Crystal  Method  Result
Ta_Al defect 2.5 Å beneath the Al/Sc-terminated (111) surface of Al₃Sc  rev-vdW-DF2  perpendicular height of tantalum measured from the outermost atoms of the clean surface -2.47 Å; Ta off-centering distance 0.04 Å; nearest Ta–Al separation 2.84 Å; nearest Ta–Sc separation 2.89 Å; Bader charge of the tantalum atom -0.67 e; max. host atom displacement 0.10 Å
substitutional Ta impurity at a lattice site 0.7 Å beneath the (10-10) surface of Ru  rev-vdW-DF2  perpendicular height of tantalum measured from the outermost atoms of the clean surface -0.63 Å; Ta off-centering distance 0.06 Å; nearest Ta–Ru separation 2.67 Å; Bader charge of the tantalum atom 1.15 e; max. host atom displacement 0.08 Å
substitutional Ta impurity at a lattice site 4.6 Å beneath the (100) surface of W  rev-vdW-DF2  perpendicular height of tantalum measured from the outermost atoms of the clean surface -4.64 Å; Ta off-centering distance 0.01 Å; nearest Ta–W separation 2.74 Å; Bader charge of the tantalum atom 0.68 e; max. host atom displacement 0.02 Å
single Ta-for-Al substitution in the uppermost atomic plane of Al(111)  rev-vdW-DF2  perpendicular height of tantalum measured from the outermost atoms of the clean surface -0.24 Å; Ta off-centering distance 0.24 Å; nearest Ta–Al separation 2.72 Å; Bader charge of the tantalum atom -0.73 e; max. host atom displacement 0.07 Å
Ta in place of one Mo atom 0.7 Å below the stepped Mo(321) surface  rev-vdW-DF2  perpendicular height of tantalum measured from the outermost atoms of the clean surface -0.64 Å; Ta off-centering distance 0.11 Å; nearest Ta–Mo separation 2.69 Å; Bader charge of the tantalum atom 0.44 e; max. host atom displacement 0.05 Å
Ta substituting for one Ir atom 0.7 Å beneath the stepped Ir(211) surface  rev-vdW-DF2  perpendicular height of tantalum measured from the outermost atoms of the clean surface -0.64 Å; Ta off-centering distance 0.07 Å; nearest Ta–Ir separation 2.63 Å; Bader charge of the tantalum atom 1.49 e; max. host atom displacement 0.05 Å
Si-terminated CoSi₂(111) with one Co atom 0.7 Å below the surface replaced by Ta  rev-vdW-DF2  perpendicular height of tantalum measured from the outermost atoms of the clean surface -0.28 Å; Ta off-centering distance 0.40 Å; nearest Ta–Si separation 2.59 Å; Bader charge of the tantalum atom 0.85 e; max. host atom displacement 0.58 Å
substitutional Ta impurity at a lattice site 3.6 Å beneath the (100) surface of Cu  rev-vdW-DF2  perpendicular height of tantalum measured from the outermost atoms of the clean surface -3.51 Å; Ta off-centering distance 0.04 Å; nearest Ta–Cu separation 2.59 Å; Bader charge of the tantalum atom 1.02 e; max. host atom displacement 0.16 Å
Ta substituting for one Si atom 4.2 Å beneath the Ru/Si-terminated (110) surface of CsCl-type RuSi  rev-vdW-DF2  perpendicular height of tantalum measured from the outermost atoms of the clean surface -4.16 Å; Ta off-centering distance 0.05 Å; nearest Ta–Ru separation 2.56 Å; nearest Ta–Si separation 2.93 Å; Bader charge of the tantalum atom 1.34 e; max. host atom displacement 0.12 Å
Ta in place of one Si atom in the top plane of the Si-terminated NbSi2(10-12) surface  rev-vdW-DF2  perpendicular height of tantalum measured from the outermost atoms of the clean surface 0.27 Å; Ta off-centering distance 0.69 Å; nearest Ta–Si separation 2.52 Å; nearest Ta–Nb separation 2.59 Å; Bader charge of the tantalum atom 0.27 e; max. host atom displacement 0.18 Å
Ta substituting for one Al atom in the top layer of Al/Ir-terminated IrAl(110)  rev-vdW-DF2  perpendicular height of tantalum measured from the outermost atoms of the clean surface -0.06 Å; Ta off-centering distance 0.06 Å; nearest Ta–Ir separation 2.65 Å; nearest Ta–Al separation 2.99 Å; Bader charge of the tantalum atom 1.38 e; max. host atom displacement 0.16 Å
Ta_Mo defect 4.6 Å beneath the Si-terminated hexagonal MoSi₂(10-11) surface  rev-vdW-DF2  perpendicular height of tantalum measured from the outermost atoms of the clean surface -4.54 Å; Ta off-centering distance 0.03 Å; nearest Ta–Si separation 2.57 Å; Bader charge of the tantalum atom 0.81 e; max. host atom displacement 0.06 Å
single Ta_Si defect 1.9 Å beneath the Si-terminated TaSi₂(10-12) surface  rev-vdW-DF2  perpendicular height of tantalum measured from the outermost atoms of the clean surface -2.00 Å; Ta off-centering distance 0.20 Å; distance d(Ta–Ta) to the nearest Ta 2.66 Å; nearest Ta–Si separation 2.67 Å; Bader charge of the tantalum atom 0.50 e; max. host atom displacement 0.20 Å
Al-terminated RuAl(100) with one Ru atom 1.3 Å below the surface replaced by Ta  rev-vdW-DF2  perpendicular height of tantalum measured from the outermost atoms of the clean surface -1.45 Å; Ta off-centering distance 0.20 Å; nearest Ta–Ru separation 2.55 Å; nearest Ta–Al separation 2.71 Å; Bader charge of the tantalum atom 0.44 e; max. host atom displacement 0.30 Å